formula & symmetry & system & functional & result \\
\hline
Sr2HfRuO6 & I4/m & - & LAK & DOS near EF (about ±0.4 eV) 0.246 states/eV per atom; spin polarisation of the electronic states near the Fermi level -99.86 %; highest spin moment of any atom 1.504 μ_B \\
Ge2Si5 & P1 & neutral V_Si (site 1 of 10), supercell size: 28 atoms, chemical potential limit: Si-rich & PBEsol & energy of formation 2.96 eV \\